First-principles data

Compound & Space group & Case & Method & Remark & Result \\
\hline
Sc$_5$Te$_3$ & P$\bar{3}$1m & - & r²SCAN+SOC & - & density of states N(E) averaged over approximately E$_F$ ± 0.4 eV 0.810 states/eV per atom \\
KCr3S5 & C2/m & neutral Cr vacancy (site 4 of 4), 36-atom cell & HSE06 & not the ground state; doubtful & computed widest gap in the density of states around E$_F$ 0.837 eV; computed HOMO-LUMO gap 0.280 eV; net spin magnetisation per cell 30 μB \\
NpO$_2$F$_2$ & R$\bar{3}$m & - & HSE06 & - & computed E$_g$ 3.59 eV \\
MgPd$_2$Au$_5$ & Pbam & Cd-for-Au substitution (site 3 of 3), 1 in 20 & optB88-vdW & - & density of states N(E) averaged over approximately E$_F$ ± 0.4 eV 0.267 states/eV per atom \\
BaTiNiAs2 & I-4m2 & (100) surface, 10.0 Å film & PET-OMat-S (machine-learned potential) & - & E$_{surf}$ 1.02 J m⁻² \\
NbWMo3 & I4mm & (110) surface, 6.7 Å film & PET-OMat-S (machine-learned potential) & - & E$_{surf}$ 2.82 J m⁻² \\
TaCrAlC (10$\bar{1}$0) surface & P6$_3$mc & 7.7 Å film & HSE06 & - & density of states N(E) averaged over approximately E$_F$ ± 0.2 eV 0.339 states/eV per atom; spin polarization ratio near the Fermi energy 33.07 %; largest atomic spin magnetic moment 3.001 μB \\
V2Mo2Ge3Si5 & Amm2 & Zr substituting for V (next to 3 Ge and 7 Si), 1 in 6 & HSE06 & - & substitutional energy 0.52 eV \\